Within DFT (r2SCAN), tetragonal cesium lithium copper selenide (CsLiCu₂Se₃) in P4₂/mmc is found to have a magnetic moment per atom of 0.00 μB per atom.
Within DFT (r2SCAN), orthorhombic PtSiS in Pca2₁ is found to have a magnetic moment per atom of 0.00 μB per atom.
tetragonal cesium thallium titanium oxide (CsTlTiO₄) in I-4 was studied in DFT-PBE, where its magnetic moment per atom equals 0.00 μB per atom.
Within DFT (r2SCAN), orthorhombic tungsten rhenium phosphide (WReP) in Pnma is found to have a magnetic moment per atom of 0.00 μB per atom.
Within DFT (r2SCAN), cubic ordered Na₀.₅Li₀.₅Ba in Pm-3m is found to have a magnetic moment per atom of 0.00 μB per atom.
tetragonal lead molybdenum oxide (PbMo₂O₆) in P4/mmm was studied in DFT (r2SCAN), where its magnetic moment per atom equals 0.03 μB per atom.
triclinic lanthanum platinum silicide (La₂Pt₃Si) in P-1 was studied in DFT (r2SCAN), where its magnetic moment per atom equals 0.00 μB per atom.
tetragonal ZrTa₂WOs₂ intermetallic in P4/mmm was studied in DFT (r2SCAN), where its magnetic moment per atom equals 0.00 μB per atom.
Within DFT (r2SCAN), AcAsTe in Pnma is found to have a magnetic moment per atom of 0.00 μB per atom.
monoclinic lithium vanadium hydride (LiVH₂) in C2/m was studied in DFT (r2SCAN), where its magnetic moment per atom equals 0.00 μB per atom.
Within r2SCAN+U, tetragonal gold chromium oxide (Au₂CrO₄) in I4₁/amd is found to have a magnetic moment per atom of 0.00 μB per atom.
tetragonal Ba₂Mg₂PtZn₅ intermetallic in P4mm was studied in DFT (r2SCAN), where its magnetic moment per atom equals 0.00 μB per atom.